* Ta3TiRh4Cu16 (space group P-43m): PBEsol cell volume per atom 12.5 Å^3/atom
* ThCr2Si2-type BaRh$_2$As$_2$, +2% uniaxial strain along [001]: PBEsol cell volume per atom 20.9 Å^3/atom